Sr3Cu4Ag2 in C2/m / r2SCAN meta-GGA / real part of the dielectric function at 633 nm -6.3 / ε2 at 633 nm 12
Ba2Pt3Sn4Ge in P-4m2 / r2SCAN meta-GGA / real part of the dielectric function at 633 nm -5.2 / ε2 at 633 nm 16
Y2ScRh3 in Cmmm / r2SCAN meta-GGA / real part of the dielectric function at 633 nm -4.1 / ε2 at 633 nm 9.7
MgPd3Sn in C2/c, #15 / r2SCAN meta-GGA / real part of the dielectric function at 633 nm -7.7 / ε2 at 633 nm 9.0
delta′-Ti2N in I41/amd / r2SCAN meta-GGA / real part of the dielectric function at 633 nm -0.18 / ε2 at 633 nm 21
ScMg2Ga in P4/mmm, #123 / r2SCAN meta-GGA / real part of the dielectric function at 633 nm 3.1 / ε2 at 633 nm 17
PdSnAs in P2_1/c, #14 / r2SCAN meta-GGA / real part of the dielectric function at 633 nm 8.6 / ε2 at 633 nm 28
YIr2CuB in P4/mmm / r2SCAN meta-GGA / real part of the dielectric function at 633 nm 12 / ε2 at 633 nm 20
AgAu3Si in Amm2 / r2SCAN meta-GGA / real part of the dielectric function at 633 nm -13 / ε2 at 633 nm 19
ordered Mg0.5Zn4.5Ag in R-3m, #166 / r2SCAN meta-GGA / real part of the dielectric function at 633 nm -15 / ε2 at 633 nm 37
RhZnSn in P4/nmm / r2SCAN meta-GGA / real part of the dielectric function at 633 nm -2.1 / ε2 at 633 nm 6.9
ScTiAl6 in P-6m2, #187 / r2SCAN meta-GGA / real part of the dielectric function at 633 nm 6.0 / ε2 at 633 nm 29
NiCu in P6_3/mmc, #194 / r2SCAN meta-GGA / real part of the dielectric function at 633 nm -11 / ε2 at 633 nm 22
Cu3ZnFe4O12 in Im-3 / r²SCAN+U / real part of the dielectric function at 633 nm 4.7 / ε2 at 633 nm 6.5
Y4CNSe2 in P2/m, #10 / r2SCAN meta-GGA / real part of the dielectric function at 633 nm 8.4 / ε2 at 633 nm 3.3
ordered Ta2Ga0.5Al0.5 in P4/mcc, #124 / r2SCAN meta-GGA / real part of the dielectric function at 633 nm 7.3 / ε2 at 633 nm 23
ScMoRh6 in P4/mmm / r2SCAN meta-GGA / real part of the dielectric function at 633 nm -17 / ε2 at 633 nm 45
CuGe2Se4 in P-42m, #111 / r²SCAN+rVV10 / real part of the dielectric function at 633 nm 6.2 / ε2 at 633 nm 5.3
EuCo2P2 in I4/mmm / r2SCAN meta-GGA / real part of the dielectric function at 633 nm 0.76 / ε2 at 633 nm 11
Sc2Rh4InGa in P4/mmm / r2SCAN meta-GGA / real part of the dielectric function at 633 nm -2.7 / ε2 at 633 nm 17
BaAg5In2 in Immm, #71 / r2SCAN meta-GGA / real part of the dielectric function at 633 nm -19 / ε2 at 633 nm 13
Ca2PtSi2 in C2/m, #12 / r2SCAN meta-GGA / real part of the dielectric function at 633 nm 5.6 / ε2 at 633 nm 12
LaPd2Sn2 in I4/mmm, #139 / r2SCAN meta-GGA / real part of the dielectric function at 633 nm -1.4 / ε2 at 633 nm 11
HfRhCuSn in F-43m, #216 / r2SCAN meta-GGA / real part of the dielectric function at 633 nm 4.6 / ε2 at 633 nm 16
Sc4AgGa3 in P4/mmm / r2SCAN meta-GGA / real part of the dielectric function at 633 nm -1.2 / ε2 at 633 nm 22
ordered Hf0.5Zr0.5Mo2 in F-43m, #216 / r2SCAN meta-GGA / real part of the dielectric function at 633 nm 1.8 / ε2 at 633 nm 41
YbCu2Mo3O12 in P2_1/m, #11 / r²SCAN+U / real part of the dielectric function at 633 nm 5.5 / ε2 at 633 nm 1.6
MgZrPdAg in F-43m, #216 / r2SCAN meta-GGA / real part of the dielectric function at 633 nm -1.6 / ε2 at 633 nm 12
VW2Mo2 in C2/m / r2SCAN meta-GGA / real part of the dielectric function at 633 nm -0.28 / ε2 at 633 nm 26
As4Te3 in R-3m / r²SCAN+rVV10 / real part of the dielectric function at 633 nm -22 / ε2 at 633 nm 60
CuZnAl2 in R-3m, #166 / r2SCAN meta-GGA / real part of the dielectric function at 633 nm -21 / ε2 at 633 nm 25
WMo11 in Immm / r2SCAN meta-GGA / real part of the dielectric function at 633 nm 3.5 / ε2 at 633 nm 31